Simulation summary

* Bi2CaSrO6 [R3, No. 146]: PBEsol compression modulus 90 GPa
* Zn2Mg3STe4 [Cm, No. 8]: PET-MAD-S 1.6 (machine-learned potential) compression modulus 43 GPa
* PdCoSc2 [P4/mmm, No. 123]: PBEsol compression modulus 123 GPa
* Pb3Zn2Se2Te3 [Cm]: MACE-MPA-0 (machine-learned potential) compression modulus 17 GPa